{"compound": "(100)-oriented SrV(BO3)2 surface", "space_group": "#2", "system": "half a layer of O termination above B, O, half a layer of O and SrV, from the bulk band edges", "method": "r2SCAN+U", "electron affinity [eV]": 4.8}